(110) silicon with HfO$_{2}$ over an interlayer of SiO$_{2}$, O atom (bonded to 1 Si at 1.59 Å and 1 Hf at 1.97 Å with an angle of 129°; 3.0 Å from the defect's centre; 0.3 Å into the amorphous SiO2 from the SiO2/HfO2 interface nearest the channel's upper face) at an O vacancy (charge 0; 0.9 Å into the amorphous HfO2 from the SiO2/HfO2 interface nearest the channel's upper face) in a stack by HSE06 (remark: one small model of the interface) -> q_O (IAO, ground state) -0.85 e